OFR2 gives Mn<sub>8</sub>CN (Fm-3m, no. 225) a formation energy from the elements of 0.02 eV/atom.
LDA gives V<sub>3</sub>MnP<sub>2</sub> (I4mm, no. 107) a near-Fermi-level density of states (DOS, window half-width ≈ 0.2 eV) of 0.860 states/eV per atom, a degree of spin polarisation around E<sub>F</sub> of -10.79 % and a largest local spin magnetic moment μ<sub>spin</sub> of 2.390 μB.
PBEsol gives Hf3Ir6Zn2Ga (Immm) a θ<sub>D</sub>^el of 290.5 K.
PBEsol+SOC gives YGaSe2 (Pm) (remark: doubtful) an electron effective mass of 0.39 m_e.
PBEsol gives CaGe (Cmcm, no. 63) (on the lattice of CaSn) an average distance from each atom to its closest neighbor of 3.000 angstrom and a mean distance between the germanium site and the 9 closest atoms of 3.179 angstrom.
PET-OMat-S (machine-learned potential) gives Co<sub>2</sub>CaBP (I4mm, no. 107) a formation energy from the elements of -0.63 eV/atom.
PBEsol gives Cs2LiTlCl6 (Fm-3m) (+0.5% biaxial strain in the (001) plane) a strain-induced change in total energy of 0.161 meV/atom and a mean biaxial stress (tension positive) of 0.184 GPa.
GAM gives ZnCdSb4 (Pc) a formation energy from the elements of 0.01 eV/atom.
TPSS predicts that CGe<sub>2</sub>Pb<sub>4</sub>Si (I-42m, no. 121) (remark: doubtful: it includes the strain energy of another functional's geometry) has a mixing enthalpy with respect to I-42m CGe<sub>2</sub>Si<sub>5</sub> and I-42m CGe<sub>2</sub>Pb<sub>5</sub> of 170.3 meV/atom.
r2SCAN gives AlB<sub>4</sub>N<sub>5</sub> (I-4m2, no. 119) (-1.5% biaxial strain in the (001) plane) a strain-induced change in total energy of 7.263 meV/atom and a mean biaxial stress (tension positive) of -11.88 GPa.
LDA gives Fe<sub>3</sub>Co<sub>2</sub> (C2/m, no. 12) (-1.2% biaxial strain in the (001) plane) a net magnetization of 2.29 μ_B/atom.
HSE06 predicts that ZrSi2CGe2 (Imm2) has a formation energy from the elements of 0.12 eV/atom.